Rb4CePu3S8 (R-3m); r2SCAN+rVV10; average atomic basin volume of rubidium from Bader analysis: 27.9 Å³; average atomic basin volume of cerium from Bader analysis: 20.5 Å³; average atomic basin volume of plutonium from Bader analysis: 21.0 Å³; average atomic basin volume of sulfur from Bader analysis: 32.9 Å³
Mg4NiIr (P4/mmm), Ir-193 Mossbauer data; r2SCAN; iridium isomer shift referenced to metallic iridium: -0.19 mm/s
RbK3Cu2As2 (Pm); r2SCAN+rVV10; average Bader charge of Rb: 0.70 e; average Bader charge of K: 0.74 e; average Bader charge of Cu: -0.15 e; average Bader charge of As: -1.31 e
Y2Pt4AgAl3 (P-4m2); r2SCAN; formation energy per atom: -1.04 eV/atom